Computed values

Q: What does PBE give for a neutral Bi-on-Ga antisite in zinc-blende GaBi in F-43m (32-atom cell)?
A: The mean outward shift of the defect site's first shell of neighbours is 0.277 Å and the largest shift of a host atom is 0.277 Å.

Q: What does PBEsol give for neutral antisite tantalum on the antimony sublattice in TaRuSb in F-43m (periodic cell with 24 atoms)?
A: The mean outward shift of the defect site's first shell of neighbours is -0.091 Å and the largest shift of a host atom is 0.091 Å.

Q: What does PBEsol give for a neutral vacancy on the scandium sublattice in ScAl3O6 in P-3m1 (periodic cell with 40 atoms)?
A: The mean outward shift of the defect site's first shell of neighbours is 0.153 Å and the largest shift of a host atom is 0.153 Å.

Task: estimate the r2SCAN+D3(BJ) result for neutral antisite sulfur on the tungsten sublattice (next to 3 S and 3 Se) in W2Mo2SSe7 in P3m1 (periodic cell with 36 atoms).
Answer: mean outward shift of the defect site's first shell of neighbours 0.077 Å and largest shift of a host atom 0.155 Å

Task: estimate the PBE result for a neutral vacancy on the aluminum sublattice (site 3 of 3) in ordered Ga0.5Al1.5O3 in R3 (periodic cell with 70 atoms).
Answer: mean outward shift of the defect site's first shell of neighbours 0.174 Å and largest shift of a host atom 0.185 Å

Q: What does PBEsol give for a neutral vacancy on the carbon sublattice (next to 1 Si and 3 W) in WSiC2 in P3m1 (periodic cell with 36 atoms)?
A: The mean outward shift of the defect site's first shell of neighbours is 0.049 Å and the largest shift of a host atom is 0.500 Å.

Task: estimate the PBE result for a neutral vacancy on the cobalt sublattice in BeCo2O3 in Imm2 (periodic cell with 30 atoms).
Answer: mean outward shift of the defect site's first shell of neighbours 0.109 Å and largest shift of a host atom 0.166 Å

Q: What does r2SCAN give for a neutral vacancy on the lanthanum sublattice in Cu3Au-type La3In (periodic cell with 32 atoms)?
A: The mean outward shift of the defect site's first shell of neighbours is -0.158 Å and the largest shift of a host atom is 0.296 Å.

Task: estimate the PBEsol result for neutral antisite aluminum on the antimony sublattice (site 2 of 6) in InAl2Sb3 in P3m1 (periodic cell with 36 atoms).
Answer: mean outward shift of the defect site's first shell of neighbours -0.126 Å and largest shift of a host atom 0.199 Å

Q: What does PBE give for a neutral vacancy on the tungsten sublattice (next to 6 Mo and 2 W) in ordered W0.375Mo0.625 in Pmmm (periodic cell with 32 atoms)?
A: The mean outward shift of the defect site's first shell of neighbours is -0.023 Å and the largest shift of a host atom is 0.034 Å.

Task: estimate the PBE result for a neutral vacancy on the germanium sublattice (site 3 of 11) in Ge11Si in P1 (periodic cell with 24 atoms).
Answer: mean outward shift of the defect site's first shell of neighbours -0.120 Å and largest shift of a host atom 0.438 Å

Task: estimate the r2SCAN result for a neutral Al vacancy in cubic Laves phase LuAl2 in Fd-3m (24-atom cell).
Answer: mean outward shift of the defect site's first shell of neighbours -0.050 Å and largest shift of a host atom 0.051 Å

Q: What does PBEsol give for a neutral vacancy on the yttrium sublattice (10-fold site) in Y2Pt2SiTe in R3m (periodic cell with 24 atoms)?
A: The mean outward shift of the defect site's first shell of neighbours is -0.270 Å and the largest shift of a host atom is 0.982 Å.

Q: What does PBEsol give for a neutral Ti-on-Mo antisite in MoTi in Pm-3m (32-atom cell)?
A: The mean outward shift of the defect site's first shell of neighbours is 0.040 Å and the largest shift of a host atom is 0.055 Å.

Q: What does PBE+D3(BJ) give for a neutral Hf vacancy in HfNBr in Pmmn (24-atom cell)?
A: The mean outward shift of the defect site's first shell of neighbours is 0.109 Å and the largest shift of a host atom is 0.143 Å.

Q: What does r2SCAN give for a neutral vacancy on the titanium sublattice in C49 TiSi2 in Cmcm (periodic cell with 30 atoms)?
A: The mean outward shift of the defect site's first shell of neighbours is -0.091 Å and the largest shift of a host atom is 0.162 Å.

Q: What does r2SCAN give for a neutral Pb vacancy (site 6 of 6) in Pb2SeTe in P1 (24-atom cell)?
A: The mean outward shift of the defect site's first shell of neighbours is 0.037 Å and the largest shift of a host atom is 0.272 Å.

Task: estimate the PBEsol result for a neutral vacancy on the aluminum sublattice (site 3 of 3) in ordered Ga0.25Al0.75As in P1 (periodic cell with 32 atoms).
Answer: mean outward shift of the defect site's first shell of neighbours -0.254 Å and largest shift of a host atom 0.276 Å

Task: estimate the PBE result for a neutral vacancy on the sodium sublattice in NaBiF2Br2 in P4mm (biaxial ε_∥ = +2% on (001), 24 atoms/cell).
Answer: mean outward shift of the defect site's first shell of neighbours 0.115 Å and largest shift of a host atom 0.117 Å

Q: What does PBE+D3(BJ) give for neutral antisite selenium on the tungsten sublattice (next to 6 S) in WMoS2Se2 in P3m1 (periodic cell with 36 atoms)?
A: The mean outward shift of the defect site's first shell of neighbours is 0.119 Å and the largest shift of a host atom is 0.170 Å.

Q: What does PBE give for a neutral Te-on-Sn antisite in PbSnSTe in R3m (28-atom cell)?
A: The mean outward shift of the defect site's first shell of neighbours is 0.028 Å and the largest shift of a host atom is 0.466 Å.

Q: What does PBEsol give for a neutral Sb vacancy (next to 3 Al and 1 Ga) in InGaAlSb3 in P3m1 (24-atom cell)?
A: The mean outward shift of the defect site's first shell of neighbours is -0.289 Å and the largest shift of a host atom is 1.088 Å.

Task: estimate the PBE result for a neutral vacancy on the nitrogen sublattice (site 2 of 2) in ordered In0.5Ga0.5N in Pmc21 (periodic cell with 32 atoms).
Answer: mean outward shift of the defect site's first shell of neighbours 0.005 Å and largest shift of a host atom 0.208 Å

Task: estimate the PBEsol result for neutral antisite silver on the antimony sublattice in pyrargyrite (Ag3SbS3) (periodic cell with 28 atoms).
Answer: mean outward shift of the defect site's first shell of neighbours -0.018 Å and largest shift of a host atom 0.287 Å